First-principles data

With DFT-r2SCAN, we obtain for (100) cleavage through a layer of substitutional Ru on Mo sites in Mo (space group Im-3m, No. 229) (2.52 Ru atoms/nm² (1 per 4 primitive surface cells), charge-neutral supercell, cleaved between atomic layers 1.58 Å apart) (remark: not checked against measurements; r2SCAN probably overstates the clean faces' magnetism) a change in the rigid work of separation per Ru atom (from the pure crystal's) of -1.18 eV, a peak traction (in rigid separation) of 40.4 GPa and a relative change in the peak traction (from the pure crystal's) of -5.9 %.